Q: What does HSE give for lithium at the copper position (site 2 of 2) in intermetallic Cu3Sn (I4/mmm) (1 in 24)?
A: The density of states within about 0.4 eV of the Fermi energy is 0.218 states/eV per atom.

Task: estimate the r²SCAN result for the (10-10) surface of intermetallic Fe2PtNi (R-3m) (5.3 Å film).
Answer: E_vac − EF 4.7 eV

Task: estimate the GGA-PBEsol result for strontium hafnium telluride (Sr2HfTe4) (Pbam).
Answer: formation energy from the elements -1.3 eV/atom

Q: What does HISS give for a (10-11) film of SiO2 (about 14 Å thick, with Se for the outermost O)?
A: The ionization potential (IP) is 7.2 eV.